- trigonal GaPSiS (space group #156): r²SCAN+rVV10 formation energy per atom -0.5 eV/atom
- rhombohedral In4AlPAs4 (space group #160), under uniaxial strain of -1% in the [11-20] direction: hybrid DFT (HSE06) mean atomic volume 27 Å^3/atom
- orthorhombic intermetallic HfTa2W3 (space group #38): TM DOS near EF (about ±0.2 eV) 0.874 states/eV per atom
- monoclinic nickel aluminum sulfide NiAl2S4 (space group #12): r²SCAN+rVV10 harmonic mean of the directional hole effective masses 1.015 m_e, polycrystalline shear modulus in the Voigt-Reuss-Hill approximation 25.82 GPa, polycrystalline Young's modulus (Hill) 65.03 GPa, highest Γ-point phonon frequency of the simulation cell 585.5 cm⁻¹, maximum spin magnetic moment on a single atom 1.435 μB, polycrystalline Poisson's ratio ν (Hill average) 0.259
- tetragonal intermetallic BaPt2Zn2 (space group #139), 1 GPa: DFT (r2SCAN) lowest zone-center optical phonon frequency (negative if imaginary) 63.46 cm⁻¹
- wurtzite zinc sulphide (space group #186), under uniaxial strain of -2.4% in the [11-20] direction: DFT (r2SCAN) lattice parameter a 3.808 angstrom, unit-cell parameter c 6.268 angstrom, ρ_calc 4.181 g/cm^3, mean nearest-neighbour distance 2.322 angstrom, shortest bond length from Zn to its first coordination sphere 2.322 angstrom, longest Zn–X distance (X = first-shell neighbor) 2.331 angstrom [experiment: unstrained ZnS (wurtzite 2H, P63mc): a = 3.82, c = 6.26 Å (synthetic), density 4.09 g/cm³ (X-ray density)]
- SrNiP (space group P-6m2), on the lattice of SrPtP: rMS-RPBEl DOS near EF (about ±0.2 eV) 0.729 states/eV per atom, average Fermi velocity 3.874 10⁵ m/s
- cubic intermetallic TiIr7 (space group #225), +2% (001) biaxial strain: PET-OMat-S (machine-learned potential) mean atomic volume 15 Å^3/atom
- Sc2SbO2 (space group I4/mmm): hybrid DFT (HSE06) (remark: without LO-TO splitting) highest-frequency Γ mode without LO–TO splitting 609 cm⁻¹
- trigonal BaHfSb2O8 (space group #164): PBEsol+D3(BJ) incompressibility 66 GPa
- monoclinic InAl2GaAs2Sb2 (space group #6), +0.75% (010) biaxial strain: MS0 strain energy per atom 1.277 meV atom⁻¹, average in-plane stress (tensile positive) 0.991 GPa
- rhombohedral InAl3P2As2 (space group #160), (0001) plane strained biaxially by +2%, remaining dimensions unchanged: r²SCAN0 calculated direct band gap 3.289 eV, strain energy per atom 11.04 meV atom⁻¹, average in-plane stress (tensile positive) 3.739 GPa
- trigonal InGaPBi (space group #156): WC mean atomic volume 28 Å^3/atom
- trigonal beryllium zinc oxide Be5ZnO6 (space group #157): DFT (PBEsol) average lattice thermal conductivity at 300 K 46.32 W/(m·K), lattice thermal conductivity perpendicular to the c axis at 300 K 44.57 W/(m·K), c-axis phonon thermal conductivity κph at T = 300 K 49.80 W/(m·K), directionally averaged lattice thermal conductivity at 300 K without isotope scattering 48.07 W/(m·K)
- rhombohedral intermetallic Ba2AuCu (space group #160): hybrid DFT (HSE06) (remark: without LO-TO splitting) highest-frequency Γ mode without LO–TO splitting 125 cm⁻¹
- 2H-WSe2 (space group P63/mmc), +1% uniaxial strain along [11-20]: HSE06+D3(BJ) calculated direct band gap 1.884 eV [experiment: unstrained WSe2 (2H, P63/mmc): smallest direct gap 1.73 eV]
- tetragonal intermetallic Mg3Hf2Ru (space group #123): DFT (r2SCAN) mean atomic volume 20 Å^3/atom
- orthorhombic cesium rubidium bromide Cs3RbBr4 (space group #65), under uniaxial strain of +1% in the [001] direction: PET-OMAD-S+D3(BJ) (machine-learned potential) mean atomic volume 42 Å^3/atom
- trigonal TiNbGeC (space group #164): PET-OMat-S (machine-learned potential) polycrystalline shear modulus in the Voigt-Reuss-Hill approximation 98.94 GPa, polycrystalline Young's modulus (Hill) 248.2 GPa, elastic stiffness coefficient c11 273.4 GPa, elastic stiffness coefficient c12 96.12 GPa, elastic stiffness coefficient c13 127.8 GPa, elastic stiffness coefficient c33 267.6 GPa
- orthorhombic zirconium aluminum boride ZrAlB4 (space group #47), 1:1 superlattice: DFT (PBEsol) DOS near EF (about ±0.4 eV) 0.156 states/eV per atom, polycrystalline shear modulus in the Voigt-Reuss-Hill approximation 146.3 GPa, polycrystalline Young's modulus (Hill) 361.2 GPa, free-carrier plasma energy averaged over all directions 5.347 eV, direction-averaged ρλ 14.66 10⁻¹⁶ Ω m², polycrystalline Poisson's ratio ν (Hill average) 0.234
- trigonal AlSiO3 (space group #162): AFQMC cohesive energy of the solid 6.312 eV/atom
- hexagonal yttrium molybdenum boride YMoB4 (space group #191): LDA (VWN)+SOC DOS near EF (about ±0.2 eV) 0.301 states/eV per atom
- tetragonal Hf2SiPTe2 (space group #115): rev-vdW-DF2 mean atomic volume 22 Å^3/atom
- orthorhombic intermetallic WRu2Cu (space group #63): r²SCAN+SOC formation energy per atom 0.1 eV/atom
- half-Heusler ZrCoAs, -1.2% (001) biaxial strain: r²SCAN-L mean atomic volume 16 Å^3/atom
- rhombohedral rubidium potassium bromide RbKBr2 (space group #166): DFT (r2SCAN) formation energy per atom -2.1 eV/atom
- beta-hafnium molybdate (space group #15), (001) plane strained biaxially by +2%, remaining dimensions unchanged: r²SCAN+rVV10 strain energy per atom 8.416 meV atom⁻¹, average in-plane stress (tensile positive) 5.053 GPa
- orthorhombic calcium magnesium cadmium oxide CaMg2CdO4 (space group #65), -3% (001) biaxial strain: DFT (PBEsol) (remark: without LO-TO splitting) highest-frequency Γ mode without LO–TO splitting 599 cm⁻¹
- V4TiO8 (space group C2/m): hybrid DFT (HSE06) (remark: not the ground state) calculated electronic band gap 1.9 eV
- cubic intermetallic MnCoNiTl (space group #216), in the unit cell of MnCoNiSn: SCAN DOS near EF (about ±0.2 eV) 0.358 states/eV per atom, average Fermi velocity 6.618 10⁵ m/s, degree of spin polarisation around EF 7.67 %, maximum spin magnetic moment on a single atom 3.765 μB
- Ba2AuAs (space group R-3m): DFT (PBEsol) polycrystalline shear modulus in the Voigt-Reuss-Hill approximation 13.65 GPa, polycrystalline Young's modulus (Hill) 35.23 GPa, energy difference ΔE with respect to the Fm-3m phase 91.27 meV atom⁻¹, polycrystalline Poisson's ratio ν (Hill average) 0.291, polycrystalline longitudinal sound velocity 2.709 km/s
- cubic Hf3NbCN3 (space group #221): AM05 mean atomic volume 11 Å^3/atom